Q: What does r²SCAN give for Mg6Sb2N (Fm-3m)?
A: The bare Drude plasma energy is 3.43 eV, the ħω of the lowest plasmon is 13.67 eV, the solar absorptance α_s (opaque) is 51 %, the visible transmittance T_vis at a film thickness of 10 nm is 27 % and the average interband ε₂ between 800 and 2500 nm is 15.

Q: What does r²SCAN give for Chevrel-phase Mo6Se8Sr?
A: The bare Drude plasma energy is 1.03 eV, the lowest bare plasma energy over all polarisations is 0.98 eV, the ħω of the lowest plasmon is 19.28 eV, the solar absorptance α_s (opaque) is 64 %, the visible transmittance T_vis at a film thickness of 10 nm is 37 % and the width of the photon-energy range with hyperbolic dispersion is 0.00 eV.

Task: estimate the r²SCAN result for IrSn6Sr2 (Amm2).
Answer: bare Drude plasma energy 4.05 eV, lowest bare plasma energy over all polarisations 1.72 eV, ħω of the lowest plasmon 12.48 eV, plasmonic FOM (−Re ε/Im ε) at 633 nm 0.08, solar absorptance α_s (opaque) 42 % and visible transmittance T_vis at a film thickness of 10 nm 32 %

Task: estimate the r²SCAN result for Cu2In5Zr4 (P2/m).
Answer: bare Drude plasma energy 2.93 eV, lowest bare plasma energy over all polarisations 1.90 eV, ħω of the lowest plasmon 14.05 eV, solar absorptance α_s (opaque) 45 %, visible transmittance T_vis at a film thickness of 10 nm 21 % and width of the photon-energy range with hyperbolic dispersion 0.00 eV

Task: estimate the r²SCAN result for AgAl (P21/m).
Answer: bare Drude plasma energy 5.88 eV, lowest bare plasma energy over all polarisations 5.30 eV, ħω of the lowest plasmon 12.34 eV, plasmonic FOM (−Re ε/Im ε) at 633 nm 0.22, solar absorptance α_s (opaque) 30 % and visible transmittance T_vis at a film thickness of 10 nm 13 %

Task: estimate the r²SCAN result for B4RuY (Pbam).
Answer: bare Drude plasma energy 2.76 eV, lowest bare plasma energy over all polarisations 2.54 eV, ħω of the lowest plasmon 20.58 eV, solar absorptance α_s (opaque) 54 %, visible transmittance T_vis at a film thickness of 10 nm 28 % and width of the photon-energy range with hyperbolic dispersion 0.00 eV

Task: estimate the r²SCAN result for Ir2Lu5 (C2/c).
Answer: bare Drude plasma energy 1.92 eV, lowest bare plasma energy over all polarisations 1.60 eV, ħω of the lowest plasmon 13.77 eV, solar absorptance α_s (opaque) 47 %, visible transmittance T_vis at a film thickness of 10 nm 31 % and width of the photon-energy range with hyperbolic dispersion 0.00 eV

Q: What does r²SCAN give for Al6PtRu5 (Immm)?
A: The bare Drude plasma energy is 5.59 eV, the lowest bare plasma energy over all polarisations is 5.07 eV, the ħω of the lowest plasmon is 23.23 eV, the solar absorptance α_s (opaque) is 39 %, the visible transmittance T_vis at a film thickness of 10 nm is 48 % and the width of the photon-energy range with hyperbolic dispersion is 0.00 eV.

Task: estimate the r²SCAN result for Mg6CrS8 (Fm-3m).
Answer: bare Drude plasma energy 1.38 eV, ħω of the lowest plasmon 1.15 eV, width of the transparency window above the plasmon 0.00 eV, solar absorptance α_s (opaque) 82 %, visible transmittance T_vis at a film thickness of 10 nm 91 % and average interband ε₂ between 800 and 2500 nm 4.3

Q: What does r²SCAN+rVV10 give for La3NSe2 (C2/c)?
A: The bare Drude plasma energy is 3.94 eV, the lowest bare plasma energy over all polarisations is 2.59 eV, the ħω of the lowest plasmon is 1.76 eV, the width of the transparency window above the plasmon is 0.07 eV, the solar absorptance α_s (opaque) is 58 % and the visible transmittance T_vis at a film thickness of 10 nm is 80 %.

Q: What does r²SCAN give for Mg3Pt4Ti (Pmma)?
A: The bare Drude plasma energy is 4.31 eV, the lowest bare plasma energy over all polarisations is 3.55 eV, the ħω of the lowest plasmon is 14.74 eV, the plasmonic FOM (−Re ε/Im ε) at 633 nm is 0.03, the solar absorptance α_s (opaque) is 37 % and the visible transmittance T_vis at a film thickness of 10 nm is 18 %.

Task: estimate the r²SCAN result for AuPt (Cmmm).
Answer: bare Drude plasma energy 7.62 eV, lowest bare plasma energy over all polarisations 7.27 eV, plasmonic FOM (−Re ε/Im ε) at 633 nm 0.85, solar absorptance α_s (opaque) 27 %, visible transmittance T_vis at a film thickness of 10 nm 27 % and width of the photon-energy range with hyperbolic dispersion 0.00 eV